First-principles data

compound  symmetry  theory  result  observed
F6MnPb  No. 225  r²SCAN+U shifted to the HSE06 gap  long-wavelength refractive index 1.69; electronic contribution to the dielectric constant 2.86; optical constant n at 589 nm 1.76; Abbe's number 13; threshold energy for direct absorption of 1 per micrometer 3.88 eV; calculated E_onset − E_g 0.00 eV  -
Cd3Cl8Tl2  No. 12  r²SCAN+rVV10 shifted to the HSE06 gap  long-wavelength refractive index 1.86; electronic contribution to the dielectric constant 3.47; optical constant n at 589 nm 1.91; double refraction at long wavelengths 0.039; birefringence Δn at 589 nm 0.046; Abbe's number 27  -
Ac2InO7Sb  No. 74  r²SCAN shifted to the HSE06 gap  long-wavelength refractive index 1.97; electronic contribution to the dielectric constant 3.89; optical constant n at 589 nm 2.01; double refraction at long wavelengths 0.006; birefringence Δn at 589 nm 0.006; Abbe's number 34  -
O13Sc2Se5  No. 2  r²SCAN+rVV10 shifted to the HSE06 gap  long-wavelength refractive index 2.02; electronic contribution to the dielectric constant 4.06; optical constant n at 589 nm 2.06; double refraction at long wavelengths 0.098; birefringence Δn at 589 nm 0.108; Abbe's number 29  -
ameghinite (B3H4NaO7)  -  r²SCAN shifted to the HSE06 gap  long-wavelength refractive index 1.50; electronic contribution to the dielectric constant 2.25; optical constant n at 589 nm 1.51; double refraction at long wavelengths 0.093; birefringence Δn at 589 nm 0.095; Abbe's number 88  refractive index = 1.429 (ameghinite, single crystal, at 589 nm, least principal value)
F6Fr2GaRb  No. 225  r²SCAN shifted to the HSE06 gap  long-wavelength refractive index 1.53; electronic contribution to the dielectric constant 2.34; optical constant n at 589 nm 1.54; Abbe's number 89; threshold energy for direct absorption of 1 per micrometer 8.30 eV; calculated E_onset − E_g 0.26 eV  -
AuLaSTe  No. 57  r²SCAN+rVV10 shifted to the HSE06 gap  long-wavelength refractive index 3.36; electronic contribution to the dielectric constant 11.3; optical constant n at 589 nm 4.12; double refraction at long wavelengths 0.275; birefringence Δn at 589 nm 0.618; threshold energy for direct absorption of 1 per micrometer 1.68 eV  -
CrO3  No. 14  r²SCAN+rVV10 shifted to the HSE06 gap  long-wavelength refractive index 2.14; electronic contribution to the dielectric constant 4.59; optical constant n at 589 nm 2.25; double refraction at long wavelengths 0.065; birefringence Δn at 589 nm 0.091; Abbe's number 13  CrO3 (Ama2): refractive index = 1.634 (film, at 193 nm)
yavapaiite-type BaGeO8P2  No. 12  r²SCAN shifted to the HSE06 gap  long-wavelength refractive index 1.66; electronic contribution to the dielectric constant 2.75; optical constant n at 589 nm 1.67; double refraction at long wavelengths 0.035; birefringence Δn at 589 nm 0.036; Abbe's number 75  -
Ba2BiNdO6  No. 12  r²SCAN shifted to the HSE06 gap  long-wavelength refractive index 2.04; electronic contribution to the dielectric constant 4.14; optical constant n at 589 nm 2.09; double refraction at long wavelengths 0.023; birefringence Δn at 589 nm 0.024; Abbe's number 24  -
CaGdCuTeSe2  Cmcm  r²SCAN+rVV10 shifted to the HSE06 gap  long-wavelength refractive index 2.72; electronic contribution to the dielectric constant 7.38; optical constant n at 589 nm 3.04; double refraction at long wavelengths 0.081; birefringence Δn at 589 nm 0.106; threshold energy for direct absorption of 1 per micrometer 2.21 eV  -
MgS3Zr  No. 11  r²SCAN shifted to the HSE06 gap  long-wavelength refractive index 2.65; electronic contribution to the dielectric constant 7.03; optical constant n at 589 nm 3.03; double refraction at long wavelengths 0.285; birefringence Δn at 589 nm 0.425; threshold energy for direct absorption of 1 per micrometer 2.27 eV  -
Sc2Se3  No. 167  r²SCAN shifted to the HSE06 gap  long-wavelength refractive index 2.83; electronic contribution to the dielectric constant 8.02; optical constant n at 589 nm 3.33; double refraction at long wavelengths 0.034; birefringence Δn at 589 nm 0.185; threshold energy for direct absorption of 1 per micrometer 2.20 eV  -
C10H13Cl2NO4  P-1  r²SCAN+rVV10 shifted to the HSE06 gap  long-wavelength refractive index 1.79; electronic contribution to the dielectric constant 3.21; optical constant n at 589 nm 1.92; double refraction at long wavelengths 0.472; birefringence Δn at 589 nm 0.603; threshold energy for direct absorption of 1 per micrometer 2.30 eV  -
AlCl6KPb  No. 149  r²SCAN shifted to the HSE06 gap with spin–orbit coupling  long-wavelength refractive index 1.79; electronic contribution to the dielectric constant 3.20; optical constant n at 589 nm 1.83; double refraction at long wavelengths 0.081; birefringence Δn at 589 nm 0.092; Abbe's number 25  -
Li2RaGeS4  I-42m  r²SCAN shifted to the HSE06 gap  long-wavelength refractive index 2.11; electronic contribution to the dielectric constant 4.47; optical constant n at 589 nm 2.19; double refraction at long wavelengths 0.003; birefringence Δn at 589 nm 0.005; Abbe's number 21  -